Simulation summary

crystal & space group & functional & remark & result \\
\hline
ScRe2O6 & P2_1/c & DFT (r2SCAN) & - & unscreened Drude plasma energy 2.23 eV; minimum unscreened plasma energy over polarizations 0.65 eV; energy of the lowest-lying plasmon 11.41 eV; Q_LSP (−ε′/ε″) at 633 nm 0.20; total solar absorptance of an opaque surface 62 %; fraction of daylight transmitted by a 10-nm-thick film 71 % \\
C3H6Cl4N3O2P3 & Cmc2_1 & r²SCAN+rVV10 & - & ΔHf -0.62 eV per atom \\
ZrTi2O6 & P1 & DFT (r2SCAN) & - & B0 176 GPa \\
thulium vanadate & I4_1/a & DFT (r2SCAN) & 4f levels left out & band gap pressure coefficient 4.0 meV/GPa; computed band gap volume deformation potential -0.67 eV; computed V(∂Eg^dir/∂V) -0.67 eV; incompressibility K 167 GPa \\
Pd5AgGe & P4/mmm & DFT (r2SCAN) & - & N(EF) 0.36 per eV per atom \\
TaPt6Cu & P4/mmm & DFT (r2SCAN) & - & ratio of absorption cross-section to particle volume for a small sphere suspended in water at wavelengths of 400 to 700 nm 9.0 μm²/μm³; ratio of absorption cross-section to particle volume for a small sphere suspended in water at wavelengths of 700 to 1350 nm 3.3 μm²/μm³ \\
Y4Ge3S12 & R3c & DFT (r2SCAN) & - & Pugh's ratio B/G 3.52; longitudinal acoustic velocity 4.50 km/s; S-wave velocity VS 2.04 km/s; average sound velocity 2.30 km/s; characteristic Debye temperature Θ 246 K; minimum lattice thermal conductivity κ_min 0.61 W/(m K) \\
CaLaNiAu & Amm2 & DFT (r2SCAN) & - & average QTAIM atomic volume of Ca 14.6 Å³; average QTAIM atomic volume of La 25.1 Å³; average QTAIM atomic volume of Ni 24.7 Å³; average QTAIM atomic volume of Au 32.8 Å³ \\
Y6Ir5Ag & Immm & DFT (r2SCAN) & - & real part of the dielectric function at 633 nm -6.1; imaginary part of the dielectric function at 633 nm 11 \\
cesium sulfamate & Pnma & DFT (r2SCAN) & - & n-type DOS effective mass 0.52 m0; NC (300 K) 9.4e+18 cm⁻³; energy distance from the lowest conduction band to the next 1.20 eV; mh 39 m0; valence-band density-of-states effective mass 29 m0; 300 K effective density of valence-band states NV 3.8e+21 cm⁻³ \\
C4H8CaO10P2 & P2/c & r²SCAN+rVV10 & - & oxygen 2p occupation number per atom 4.9; occupied O 2p band centre relative to the VBM -2.86 eV \\
Cm4TiO4Se4 & C2/m & DFT (r2SCAN) & - & net magnetic moment 0.00 μB per formula unit \\
Ag5Zn6Al & C2/m & DFT (r2SCAN) & - & V/N 15.5 Å3/atom \\
LiInSiF6 & P312 & DFT (r2SCAN) & - & ΔE_hull 23 meV/atom; energy of cohesion 4.59 eV per atom; crystallographic density Dx 3.39 g/cc \\
CrSnV3Te8 & R3m & r²SCAN+rVV10 & - & minimum V–Te interatomic distance 2.67 Å; minimum Cr–Te interatomic distance 2.71 Å; minimum Sn–Te interatomic distance 2.77 Å \\
Y2Zn5Ga & Cmcm & DFT (r2SCAN) & - & V/N 18.5 Å3/atom \\